At the PBEsol + Landauer transport level, F impurity at the fcc Cu Σ9 (221)[1-10] symmetric tilt GB (Cu-site substitution, solute areal density 2.61 nm⁻²) (remark: the same calculation in r2SCAN missed its lab check on pure metals' clean boundaries) shows a specific resistance added to the clean boundary's of 0.254 fΩ m², a specific resistance of 0.500 fΩ m², a mean electron reflection probability of 36.3 % and a Landauer conductance per area of 0.7265 ×10¹⁵ S/m².
At the LAK + Landauer transport level, S solute at the Σ5 (310)[001] STGB in bcc Mo (solute in interstitial positions, 6.37 per nm² of boundary area) (remark: the same calculation in r2SCAN missed its lab check on pure metals' clean boundaries; the solute changed the boundary's structure; may not be converged) shows a specific resistance added to the clean boundary's of 0.804 fΩ m², a specific resistance of 1.51 fΩ m², a mean electron reflection probability of 64.1 % and a Landauer conductance per area of 0.4253 ×10¹⁵ S/m².
According to r2SCAN + Landauer transport, the O interstitial solute at the 86° (8 -9 1 5)/(4 -3 -1 -15) asymmetric GB in hcp-Ru (site at rank 11 of 143 in descending stability according to a machine-learned interatomic potential, solute atoms per area 0.97 nm⁻²) (remark: this method missed its lab check on pure metals' clean boundaries) has a specific resistance added to the clean boundary's of -0.008 fΩ m², a specific resistance of 0.806 fΩ m², a mean electron reflection probability (incident from the (8 -9 1 5) grain) of 54.0 %, a mean electron reflection probability (incident from the (4 -3 -1 -15) grain) of 59.9 % and a Landauer conductance per area of 0.7064 ×10¹⁵ S/m².
At the r2SCAN + Landauer transport level, Cu substituting for Ru at the Σ5 (310)[001] symmetric tilt grain boundary in CsCl-type RuAl (3.55 solute atoms per nm²) (remark: this method missed its lab check on pure metals' clean boundaries; the solute hardly binds there; the solute's site lies off the boundary plane; may not be converged) shows a specific resistance added to the clean boundary's of -0.27 fΩ m², a specific resistance of 2.13 fΩ m², a mean electron reflection probability of 73.6 % and a Landauer conductance per area of 0.3458 ×10¹⁵ S/m².
According to LAK + Landauer transport, O solute at the fcc Rh Σ3 (111)[1-10] STGB (coherent twin) (solute in interstitial positions, 1.33 per nm² of boundary area) (remark: the same calculation in r2SCAN missed its lab check on pure metals' clean boundaries; the solute hardly binds there; the solute's site lies off the boundary plane; may not be converged) has a specific resistance added to the clean boundary's of 0.0816 fΩ m², a specific resistance of 0.149 fΩ m², a mean electron reflection probability of 25.0 % and a Landauer conductance per area of 1.679 ×10¹⁵ S/m².
At the LDA + Landauer transport level, Mn substituting for Ni at the Σ3 (112)[1-10] symmetric tilt grain boundary in CsCl-type NiAl (4.98 solute atoms per nm²) (remark: the same calculation in r2SCAN missed its lab check on pure metals' clean boundaries; what a magnetic solute adds depends strongly on the functional; may not be converged) shows a specific resistance added to the clean boundary's of 0.448 fΩ m², a specific resistance of 0.721 fΩ m², a mean electron reflection probability of 43.1 % and a Landauer conductance per area of 0.5979 ×10¹⁵ S/m².